Computed values

| Compound | Symmetry | Functional | Result |
|---|---|---|---|
| La3SbN2 | Pmmn | r2SCAN | second-order elastic constant C44 22.4 GPa; second-order elastic constant C55 52.6 GPa; second-order elastic constant C66 30.9 GPa |
| TiAuGa2 | P4/mmm | r2SCAN | DOS(E_F) (with SOC) 0.45 per eV per atom |
| KTlGa2Cl8 | R-3 | r2SCAN+rVV10 | electron effective mass 1.00 mₑ |
| Li5V(PO4)2F2 | P21/c | r2SCAN+U shifted to the HSE06 gap | refractive index n at 35° from [100] (λ = 589 nm) 1.62; refractive index along the b axis at 589 nm 1.63; n(589 nm) at 35° from c 1.64 |